Mn2Ga2S5 (P-3m1), spins ferromagnetic / LAK / highest spin moment of any atom 4.461 Bohr magnetons